Calculated properties

AlInGa₄N₆ in Cmm2 by rVV10 (remark: doubtful) → hole mass (harmonic mean over directions) 0.998 m_e
ScGaAlInO6 in R3 by r²SCAN (remark: doubtful) → hole mass (harmonic mean over directions) 2.000 m_e